Q: What does HISS give for O_i point defect near the interface of a-HfO₂ on a-Al₂O₃ (distance to interface 1 = 5.8 Å, in a-HfO₂, local coordination 3 Hf + 1 O at q = +2, 4 Hf at q = -2) (remark: one site in one model; includes a wider rearrangement of the stack; the defect moves or rebonds away from this site; not converged with the cell's size; its depth differs with its charge; the same calculation in HSE06 missed its lab check)?
A: The defect level (0/-2) above EV of a-HfO₂ is 1.86 eV.

Task: estimate the DFT-r2SCAN result for H-decorated O vacancy near the interface of amorphous HfO₂ on amorphous SiO₂ (5.5 Å from interface 1 on the amorphous SiO₂ side) (remark: one site in one model; a metastable level in HSE06; the same calculation in HSE06 missed its lab check).
Answer: defect level (+1/0) above EV of a-HfO₂ 3.56 eV